First-principles data

GGA-PBEsol run on Mn3Nb2Ge in R-3m finished: total magnetic moment per atom = 0.48 Bohr magnetons per atom
r²SCAN run on NiRhMo2 in P4/mmm finished: C13 = 209.9 GPa, C33 = 396.4 GPa, C44 = 162.5 GPa, ν_VRH = 0.307, longitudinal acoustic velocity (polycrystalline average) = 6.376 km/s, vt (polycrystal) = 3.363 km/s
r²SCAN run on Ag2CuPS4 in I-4 finished: average volume per atom = 19.9 A^3/atom
HSE run on AuKRbP in P21/m finished: enthalpy of formation = -0.50 eV per atom
HSE run on corundum-type Mn2O3 finished: total magnetic moment per atom = 1.60 Bohr magnetons per atom
GGA-PBEsol run on ordered Cu2HgSi0.5Ge0.5S4 in Pm finished: average volume per atom = 19.1 A^3/atom
HSE run on ordered SnPtS3.5Te0.5 in Cm, +3.6% shear strain between [001] and [010] finished: softest optical mode frequency at q = 0 (negative if unstable) = 71.57 1/cm
AK13 run on PbB2SiO6 in R-3 finished: calculated Eg (direct) = 6.029 eV